First-principles data

We ran r2SCAN-D4//ωB97X-D3(BJ) on the gas-phase insertion Si(CH3)3(N(CH3)2) + SiHCl → CH3N(CH3)Si(CH3)2SiHClCH3 and found that its heat of reaction ΔH at 298 K is -207.1 kJ/mol.
When the gas-phase protolysis WO(OH)2F2 + H2O → WO(OH)3F + HF is calculated with ωB97M-V//ωB97X-D3(BJ) (remark: this method missed its lab check on transition metals' reaction enthalpies), the heat of reaction ΔH at 298 K is 28.0 kJ/mol, the Gibbs free energy of the products relative to the reactants at 100 °C and 1 bar is 33.4 kJ/mol, the Gibbs free energy of the products relative to the reactants at 200 °C and 1 bar is 34.6 kJ/mol, the Gibbs free energy of the products relative to the reactants at 300 °C and 1 bar is 35.7 kJ/mol and the Gibbs free energy of the products relative to the reactants at 400 °C and 1 bar is 36.6 kJ/mol.
When gas-phase protolytic ligand exchange between Ti(CH$_{3}$)Cl$_{3}$ and (CH$_{3}$)$_{3}$CNH$_{2}$ forming Ti((CH$_{3}$)$_{3}$CNH)Cl$_{3}$ and CH$_{4}$ is calculated with CCSD(T)//ωB97X-D3(BJ) (remark: the same calculation in ωB97M-V missed its lab check on transition metals' reaction enthalpies), the heat of reaction ΔH at 298 K is -128.5 kJ/mol.
We ran PBE0-D3(BJ)//ωB97X-D3(BJ) on the gas-phase ligand exchange AlH(CH$_{3}$)$_{2}$ + CH$_{3}$CH(CH$_{3}$)OH → AlH(CH$_{3}$CH(CH$_{3}$)O)(CH$_{3}$) + CH$_{4}$ and found that its heat of reaction ΔH at 298 K is -140.2 kJ/mol.